DFT results

[rev-vdW-DF2] Ge2ScGaTe5 (R3m): formation energy from the elements = -0.4 eV per atom
[DFT-LDA] Ge2N2O (Cmc21) (remark: doubtful: it includes the strain energy of another functional's geometry): formation energy from the elements = -0.8 eV per atom